Q: What does DFT-HSE06 give for defect complex V_O + 2 H near the heterointerface of an amorphous HfO₂ film on amorphous InGaZn₄O₇ (0.6 Å into the amorphous InGaZn4O7 from interface 1) (remark: one site in one model; a nearby site is lower; a lower state of another sort isn't counted; includes a wider rearrangement of the stack; a lower structure may be missing; not checked against measurements)?
A: The binding energy (positive if bound) relative to 2 separate atoms of interstitial H 5.8 Å into the amorphous InGaZn₄O₇, Fermi level at the CBM of amorphous InGaZn₄O₇ is 0.43 eV.